Computed values

Crystal & Space group & Method & Calculated widest band gap in the vicinity of the Fermi level [eV] & Calculated ε(lowest unoccupied) − ε(highest occupied) [eV] \\
\hline
K2HF & R-3m & HSE06 & 4.728 & 4.728 \\